Simulation summary

NbCoTe$_2$ (#156), nanosheet, 2 layers thick by DFT-LDA (remark: doubtful) → electron work function 4.98 eV
Ta$_2$Mo$_3$ (110) (#123), 4.5 Å thick film by r2SCAN meta-GGA → theoretical bandgap energy 0.00 eV